Crystal & Space group & System & Method & Remark & E$_{vac}$ − E$_{F}$ [eV] \\
\hline
PtPdGeSi & Pmc21 & (110) surface, 9.3 Å film & vdW-DF-C09 & - & 4.80 \\
ordered Sc$_{2}$S$_{0.5}$Se$_{1.5}$Te & - & As incorporated on the Te sublattice in a sheet, 1 in 4 & GGA-PBE & doubtful & 5.63 \\
TiS$_{2}$ & - & Al incorporated on the Ti sublattice in a sheet, 25% Al & GGA-PBEsol & - & 6.53 \\
TaAsBr & R3m & freestanding sheet, 2 layers & r²SCAN & doubtful & 3.99 \\
BAs & - & Ge incorporated on the As sublattice in a sheet, 1 in 16 & PBE+D3 & - & 4.91 \\
Pb$_{3}$Si$_{2}$C & I-4m2 & (100) slab, 4.1 Å film & LDA & - & 4.68 \\
Sn$_{2}$ZnNiMg$_{2}$ & R3m & (11-20) slab, 6.5 Å film & LDA & - & 4.02 \\
Zn$_{2}$CuNi & Pmmm & (110) slab, 8.4 Å film & r²SCAN & - & 4.81 \\
ordered PbSe$_{0.2}$Te$_{0.8}$ & R-3m & (11-20) slab, 6.8 Å film & GGA-PBEsol & doubtful & 4.45 \\
CoVSi & Pnma & (100) slab, 8.9 Å film & GGA-PBE & - & 4.81 \\
Ru & - & film with its surfaces parallel to the (0001) planes, about 9 Å thick, with Mo for the outermost Ru & PBEsol+SOC & - & 5.04 \\
delafossite CoPtO$_{2}$ & - & (11-20) slab, 5.6 Å film & GGA-PBE & - & 4.78 \\